First-principles data

AuO (P21/c) was studied in r²SCAN, where its bulk elastic modulus equals 90 GPa. Within a hydrogen-like model (on r2SCAN+rVV10's band mass), interstitial Y in BiOS (I4/mmm) (remark: a hydrogen-like estimate) is found to have a DD-RSH-CAM donor transition level below the conduction band minimum of 0.00 eV.